Formula  Symmetry  Case  Theory  Remark  Result
C18H10Te2  P21/c  -  LDA  -  volume 11 Å³ per atom
hexagonal SrLiP  P6_3/mmc  keeping the SrLiAs lattice  WC  -  theoretical smallest direct gap 1.464 eV
Nd2MnReSn2  P-4m2  at 4.5 GPa  r2SCAN  doubtful: the cell isn't fully relaxed  magnetic moment 1.7 μB per atom
tetragonal CoRu2Ag  P4/mmm  keeping the CoRu2Cu lattice  BLYP+SOC  -  density of states within about 0.2 eV of the Fermi level 1.173 states/eV per atom; largest spin moment on one atom 0.541 μB; largest orbital moment on one atom, in size 0.017 μB